Simulation summary

r2SCAN with independent particles and G0W0's gap, at 230 nm gives Ba2 O6 Sn1 Zr1 (Fm-3m, cubic) a refractive-index anisotropy Δn at 230 nm (when below the direct energy gap) of 0.000 and a sub-direct-gap refractive index n(230 nm) of 2.22.

r2SCAN+rVV10 with independent particles and G0W0's gap, at 230 nm gives InCl3 (C2/m) a refractive-index anisotropy Δn at 230 nm (when below the direct energy gap) of 0.029 and a sub-direct-gap refractive index n(230 nm) of 1.98.